DFT results

Ga2Ag2STe3 [C2, no. 5], neutral silver vacancy defect, 32-atom cell, from the pure elements | OFR2 (remark: doubtful: it includes the strain energy of another functional's geometry) | formation energy 0.80 eV
MgAs2O6 [P-31m, no. 162], neutral interstitial arsenic, 27-atom cell, from the pure elements | GAM (remark: doubtful: it includes the strain energy of another functional's geometry) | formation energy 6.86 eV
Ti2ZrN [Cmmm, no. 65], neutral titanium vacancy defect, 36-atom cell, from the pure elements | DFT-r2SCAN | formation energy 3.94 eV
In4GaAl3N8 [Cm], neutral Al vacancy (site 2 of 3), 32-atom cell, from the pure elements | rev-vdW-DF2 (remark: doubtful: it includes the strain energy of another functional's geometry) | formation energy 8.92 eV
In2NP [Cm, no. 8], neutral interstitial oxygen atom, 36-atom cell, from the pure elements | MACE-MPA-0 (machine-learned potential) (remark: doubtful) | formation energy -1.83 eV
SrY3In4 [P4/mmm], neutral Y-on-Sr antisite, 32-atom cell, from the pure elements | DFT-r2SCAN | formation energy -0.34 eV
Bi2Ba5P [P-1, no. 2], neutral bismuth vacancy defect, 32-atom cell, from the pure elements | DFT-PBEsol | formation energy 3.01 eV
Ga8N3P3Sb2 [Pm, no. 6], neutral gallium antisite on the antimony site (site 1 of 2), 32-atom cell, from the pure elements | PET-OMat-S (machine-learned potential) | formation energy 0.52 eV
GaCu2LaGe [I4mm, no. 107], neutral copper vacancy defect, 25-atom cell, from the pure elements | DFT-r2SCAN | formation energy 0.99 eV
AlAg7 [P-1, no. 2], neutral silver vacancy defect (site 3 of 4), 24-atom cell, Ag-rich | PET-OMAD-S (machine-learned potential) | formation energy 0.90 eV
Ti2N2O [P1, no. 1], neutral oxygen vacancy defect (site 1 of 3), 30-atom cell, from the pure elements | DFT-r2SCAN | formation energy 4.67 eV
Mo3WSe6Te2 [Imm2, no. 44], neutral tungsten antisite on the tellurium site, 24-atom cell, from the pure elements | optB88-vdW (remark: doubtful: it includes the strain energy of another functional's geometry) | formation energy 4.38 eV
Al4Ga3InAs8 [Pm, no. 6], neutral indium vacancy defect, 64-atom cell, from the pure elements | DFT-HSE06 (remark: doubtful: it includes the strain energy of another functional's geometry) | formation energy 3.88 eV
ScAl5N6 [P3m1], neutral Al vacancy (site 3 of 5), 48-atom cell, from the pure elements | r2SCAN+D3(BJ) | formation energy 9.34 eV
Al2Mg2S2Se3, neutral aluminum antisite on the magnesium site in a sheet, 36-atom cell, from the pure elements | DFT-HSE06 (remark: doubtful: it includes the strain energy of another functional's geometry) | formation energy 2.19 eV
AgAsS [Pnma, no. 62], neutral arsenic antisite on the sulfur site, 48-atom cell, from the pure elements | DFT-HSE06 (remark: doubtful: it includes the strain energy of another functional's geometry) | formation energy 1.47 eV
VNbC [P3m1, no. 156], neutral niobium antisite on the vanadium site (site 2 of 3), 36-atom cell, from the pure elements | optB88-vdW (remark: doubtful: it includes the strain energy of another functional's geometry) | formation energy 0.10 eV
In3Au3Pd2 [P31m, no. 157], neutral palladium antisite on the indium site, 24-atom cell, from the pure elements | DFT-HSE06 (remark: doubtful: it includes the strain energy of another functional's geometry) | formation energy 0.51 eV
RuW2Ta2 [I4/mmm, no. 139], neutral tungsten vacancy defect, 25-atom cell, from the pure elements | MS2 (remark: doubtful: it includes the strain energy of another functional's geometry) | formation energy 3.57 eV
W2SSe2Te [P3m1, no. 156], neutral selenium vacancy defect (site 1 of 2), 24-atom cell, from the pure elements | mBEEF (remark: doubtful: it includes the strain energy of another functional's geometry) | formation energy 2.74 eV
CuCa2N2 [I4/mmm, no. 139], neutral calcium vacancy defect, 25-atom cell, from the pure elements | DFT-PBEsol | formation energy 5.69 eV
Ca4Au5Si3 [Cm], neutral Ca vacancy (next to 7 Au, 4 Ca and 5 Si), 36-atom cell, from the pure elements | DFT-r2SCAN | formation energy 2.88 eV
Al6PAs3Sb2 [Pm, no. 6], neutral phosphorus antisite on the arsenic site (site 1 of 3), 24-atom cell, from the pure elements | DFT-HSE06 (remark: doubtful: it includes the strain energy of another functional's geometry) | formation energy -0.07 eV
Ag6Ca5Sr [P2/m, no. 10], neutral silver vacancy defect (next to 6 Ag, 6 Ca and 2 Sr), 24-atom cell, from the pure elements | BEEF-vdW (remark: doubtful: it includes the strain energy of another functional's geometry) | formation energy 0.80 eV
K2TlCl3 [Immm], neutral Tl-on-K antisite, 30-atom cell, from the pure elements | DFT (LDA) (remark: doubtful: it includes the strain energy of another functional's geometry) | formation energy 2.19 eV
BaPt4In [F-43m], neutral In vacancy, 24-atom cell, from the pure elements | PET-MAD-S 1.6 (machine-learned potential) | formation energy 0.51 eV
SnSi5C2Ge4 [P3m1], neutral Ge vacancy (site 3 of 4), 36-atom cell, from the pure elements | AM05 (remark: doubtful: it includes the strain energy of another functional's geometry) | formation energy 1.70 eV
Ge2Sb4STe7 [Pm, no. 6], neutral germanium antisite on the tellurium site (site 6 of 7), 28-atom cell, from the pure elements | vdW-DF-C09 (remark: doubtful: it includes the strain energy of another functional's geometry) | formation energy 1.36 eV
ZnRhSr2 [R3m, no. 160], neutral zinc vacancy defect, 28-atom cell, from the pure elements | PET-OMat-S (machine-learned potential) | formation energy 1.41 eV
Ca3SiO5 [P63mc], neutral Si vacancy, 36-atom cell, from the pure elements | MACE-MPA-0 (machine-learned potential) | formation energy 13.61 eV
Ga2Nb5Sb [I4/mcm, no. 140], neutral interstitial carbon atom, 32-atom cell, from the pure elements | DFT-PBEsol | formation energy 0.39 eV
NiLiF3 [R-3, no. 148], neutral nickel vacancy defect (site 2 of 2), 40-atom cell, from the pure elements | DFT-PBEsol | formation energy 2.24 eV